First-principles data

According to RPBE on rescaled r2SCAN geometries, Ar bound to a monovacancy in W in Im-3m, no. 229 (nearest neighbors of Ar: 14 W) (remark: not checked against measurements; the small cell strains the interstitial, raising its energy) has an interstitial Ar–vacancy binding energy without zero-point correction (positive = attractive) of 8.67 eV and a vacancy trap binding energy for the argon interstitial (attraction positive, r2SCAN ZPVE included) of 8.72 eV. According to PBEsol on rescaled r2SCAN geometries, one Ar atom captured by the Si monovacancy in TiSi in Pnma, no. 62 (Ar coordinated by 5 Ti and 2 Si) (remark: not checked against measurements; the small cell strains the interstitial, raising its energy) has an interstitial Ar–vacancy binding energy without zero-point correction (positive = attractive) of 5.77 eV and a vacancy trap binding energy for the argon interstitial (attraction positive, r2SCAN ZPVE included) of 5.78 eV. According to RPBE on rescaled r2SCAN geometries, one Ar atom captured by the Ni monovacancy in Ni2Si in Pnma, no. 62 (energetically most favorable Ni site, Ar adjacent to 10 Ni and 6 Si) (remark: not checked against measurements; the whole cell distorts with the interstitial, so it may depend much on the cell's size; the small cell strains the interstitial, raising its energy; includes the vacancy's move to another kind of site) has an interstitial Ar–vacancy binding energy without zero-point correction (positive = attractive) of 2.96 eV and a vacancy trap binding energy for the argon interstitial (attraction positive, r2SCAN ZPVE included) of 2.96 eV. According to RPBE on rescaled r2SCAN geometries, one Ar atom captured by the Al monovacancy in PtAl2 in Fm-3m, no. 225 (Ar coordinated by 4 Pt and 6 Al) (remark: not checked against measurements; the lowest interstitial has a host atom off its site, which may take a high barrier to reach; in the undisturbed crystal it would dissolve less, bind to vacancies much more strongly and perhaps move faster) has an interstitial Ar–vacancy binding energy without zero-point correction (positive = attractive) of 1.04 eV and a vacancy trap binding energy for the argon interstitial (attraction positive, r2SCAN ZPVE included) of 1.04 eV.